{"compound": "GeBiSbTe4", "space_group": "R3m", "system": "sheet, 1 layer thick", "method": "rev-vdW-DF2", "remark": "doubtful: it includes the strain energy of another functional's geometry", "ΔHf [eV atom⁻¹]": -0.08}